Simulation summary

| Compound | Symmetry | Theory | Density [g/cm³] | Energy above competing phases [meV/atom] | Cohesive energy [eV/atom] |
|---|---|---|---|---|---|
| tetragonal Cd3SiO5 | P4/nmm, no. 129 | DFT (r2SCAN) | 6.35 | 1 | 4.32 |
| orthorhombic SrLaCuSe3 (strontium lanthanum copper selenide) | Pnma, no. 62 | DFT (r2SCAN) | 5.78 | 13 | 4.69 |